Calculated properties

Calculations on rhombohedral Au4BeSe6 [No. 166] with GGA-PBE yield a volume of 26.9 Å³ per atom.

Calculations on orthorhombic W2S3Se [No. 25] (under uniaxial strain of -1% in the [001] direction) with PBE+D3(BJ) yield a volume of 17.9 Å³ per atom.